- H3SBr in R3m, No. 160: rVV10 cell volume per atom 15.2 Å³ per atom
- TaW5Ti2 in I4/mmm, No. 139: SCAN+rVV10 cell volume per atom 15.7 Å³ per atom
- Ti3ZnAl2 in P4/mmm, No. 123: SevenNet-l3i5 (machine-learned potential) cell volume per atom 15.8 Å³ per atom
- Ba2SrCa in F-43m, No. 216: rMS-RPBEl cell volume per atom 59.1 Å³ per atom